HSE06 gives neutral Vac_O in a sheet of vanadyl trifluoride (40 atoms per supercell) a thickness d from the bottommost to the topmost atom of 4.668 Å, an average outward displacement of the defect's nearest neighbors of 0.549 Å and a displacement d_max of the most displaced host atom of 1.317 Å.
r2SCAN gives Zn₂Mg₂S₃Te (Cm, #8) (remark: doubtful) a hole effective mass (harmonic mean over directions) of 0.475 m0.
PBEsol gives CuGe₂As₃ (Imm2, #44) a density of states within about 0.2 eV of the Fermi energy of 0.117 states/eV per atom.
r2SCAN+rVV10 gives Sn₂Ir₂Ca (110) (P4/nmm, #129) (t_film = 6.5 Å) a work function of 3.92 eV.
r2SCAN+rVV10 predicts that Zr₆CO₂ (101̄0) (P3̄1m, #162) (t_film = 19.5 Å) has a work function of 3.17 eV.
LDA gives Zr₆C₅ (110) (C2/m, #12) (t_film = 9.5 Å) a density of states within about 0.2 eV of the Fermi energy of 0.388 states/eV per atom.
vdW-DF-cx gives Ga_Zn (site 2 of 2) in Zn₃Pt₄Ta (P4/mmm, #123) (dopant: Ga, 16.7%) a density of states within about 0.4 eV of the Fermi energy of 0.351 states/eV per atom.
WC predicts that ZnAgY₄ (110) (P4/mmm, #123) (t_film = 10.0 Å) (remark: doubtful: it includes the strain energy of another functional's geometry) has a surface energy γ of 1.01 J/m^2.
r2SCAN predicts that Y_La in AlRu₂LaO₆ (Pmn2₁, #31) (sublattice concentration 1/4) has a substitution energy E_sub of -0.41 eV.
PBEsol gives FeScC₂ (100) (P4/nmm, #129) (t_film = 6.6 Å) a work function of 3.98 eV.
r2SCAN gives RhCu₂Se₄ (001) (P2/m, #10) (t_film = 17.1 Å) a work function of 5.18 eV.
PBEsol gives Pb_In in InTl₂YBr₆ (R3, #146) (sublattice concentration 1/4) a substitution energy E_sub of 0.96 eV.
PBEsol+DMFT predicts that Co₄FeVB₈ (C2/m, #12) has a largest screened d-shell local moment in the paramagnetic phase of 1.052 Bohr magnetons and a largest instantaneous d-shell moment m_inst of 1.973 Bohr magnetons.
HSE06 predicts that Mo_Al (next to 6 Al and 6 Co) in Al₅Co₂ (P6₃/mmc, #194) (sublattice concentration 1/20) has a substitution energy E_sub of 2.00 eV.
r2SCAN gives Cl_O (5-fold site) in orthorhombic lanthanum vanadium trioxide (sublattice concentration 1/24) (remark: not the ground state; doubtful: the cells may differ in a second way, such as a distortion that only some of them made, so their differences needn't come from the stated change) a lattice parameter along the a axis of 5.707 Å, a b of 7.834 Å and a ⟨dNN⟩ (dopant site, 2-fold coordination) of 2.296 Å.
HSE06 predicts that neutral V_Ge in GeSiN₂O (Pmm2, #25) (40 atoms per supercell) has a calculated width of the largest electronic gap close to EF of 2.110 eV, a calculated E_LUMO − E_HOMO of 2.108 eV, a total spin moment per cell of 4 Bohr magnetons and a largest local magnetic moment (spin contribution) of 0.779 Bohr magnetons.
r2SCAN+rVV10 gives a free-standing 2D crystal of SnGeSSe (P2₁/m, #11) (1 monolayer) an EA of 3.77 eV.
PBEsol gives orthorhombic SnTi₃ (010) (t_film = 5.2 Å) a surface energy γ of 1.75 J/m^2.
HSE06 gives As_P (site 2 of 2) in Ga₃NP₂ (R3, #146) (sublattice concentration 1/8) a calculated width of the largest electronic gap close to EF of 0.330 eV and a calculated E_LUMO − E_HOMO of 0.330 eV.
LDA predicts that AlCu₂Ni₃ (0001) (P3̄m1, #164) (t_film = 18.5 Å) (remark: doubtful: it includes the strain energy of another functional's geometry) has a surface energy γ of 2.44 J/m^2.
HSE06 predicts that SrYSe2F (P4/nmm) has an average volume per atom of 24.3 Å³/atom.
v2-sregTM predicts that Pd2Al (Pnma) has a density of states within about 0.4 eV of the Fermi energy of 0.370 states/eV per atom.
OFR2 gives Cr₆Ti₇ (R3̄m, #166) a density of states within about 0.4 eV of the Fermi energy of 1.248 states/eV per atom.
r2SCAN predicts that a neutral Cr-on-Zr antisite (site 3 of 3) in Zr6CrN7 (R-3m) (42-atom cell) (remark: doubtful) has a total spin moment per cell of 9.696 Bohr magnetons.